When CoFe2O4 (inverse spinel, Fd-3m) is measured, the saturation moment per atom is 0.529 μB (extrapolated to 0 K).
Task: estimate the r2SCAN+U result for CoFe2O4 (cobalt ferrite) (Imma).
Answer: total magnetic moment per atom 0.4 μ_B/atom

Q: What does r2SCAN give for Fe4Co8GaSi3 (R-3m)?
A: The highest magnetic moment on any atom is 3.06 μ_B, the spontaneous magnetization is 1.51 T, the unsigned degree of spin polarisation at EF is 100 % and the min(E_non-FM) − EFM is 90 meV per magnetic atom.